Simulation summary

In2O3 in the amorphous phase, H atom (of a hydroxyl; nearest O at 0.974 and 2.34 Å; its O has In at 2.11 Å (which has 6 O), In at 2.20 Å (6 O), In at 2.33 Å (6 O)) at interstitial H (charge +1; as a hydroxyl; nearest metals In at 2.5 Å, In at 2.6 Å, In at 2.6 Å, In at 3.0 Å and In at 3.4 Å) / r2SCAN (remark: such values missed their lab check, which had only other elements; a learned potential made the glass) / quadrupole coupling C_Q of ²H 0.273 MHz / field-gradient asymmetry η 0.04